Calculated properties

Calculations on Sc3N2 (R-3m, no. 166) with PET-OMat-S (machine-learned potential) yield a heat of formation of -1.58 eV/atom.
Calculations on AgPbTeF (P4/nmm, no. 129) with SevenNet-l3i5 (machine-learned potential) yield a heat of formation of -1.01 eV/atom.
Calculations on KSbSe2 (R-3m, no. 166) with WC (remark: doubtful: it includes the strain energy of another functional's geometry) yield a heat of formation of -0.68 eV/atom.
Calculations on Co3Cu (P4/mmm) with MS2 yield a heat of formation of -0.04 eV/atom.